Calculated properties

We ran r2SCAN on NaGaTe2O6 (Pbca) and found that its number of electrons in occupied 4s states per Ga atom is 0.5, its mean energy of the filled gallium 4s states measured from the valence band edge is -6.38 eV, its number of electrons in occupied 4p states per Ga atom is 0.8, its mean energy of the filled gallium 4p states measured from the valence band edge is -4.37 eV, its number of electrons in occupied 5s states per Te atom is 1.4 and its mean energy of the filled tellurium 5s states measured from the valence band edge is -8.11 eV.